Simulation summary

## NbNiSi<sub>2</sub> (P4/nmm)
r²SCAN results
density of states within about 0.4 eV of the Fermi level: 0.443 states/eV per atom
spin polarisation near the Fermi level: -20.00 %
largest spin moment on one atom: 0.401 μB

## Ir<sub>2</sub>NiGa (Fm-3m), Pt<sub>Ir</sub> center, 1 in 16
GGA-PBEsol results
density of states within about 0.4 eV of the Fermi level: 1.016 states/eV per atom
spin polarisation near the Fermi level: -20.26 %
net spin moment of the cell: 10.68 μB
largest spin moment on one atom: 0.722 μB